Simulation summary

Within HSE06 on r2SCAN geometries, Ga-site As at the 90° P-core Shockley partial in gallium(III) phosphide in F-43m (Burgers vector 1/6⟨112⟩, line along ⟨110⟩, glide plane (111), core structure: glide set, with the double-period reconstruction, one defect per 15.4 Å of line) (remark: not checked against measurements; includes the potential of a charged line, which depends on the cell) is found to have a core-site defect level (0/-2) above bulk E<sub>v</sub> of 1.00 eV.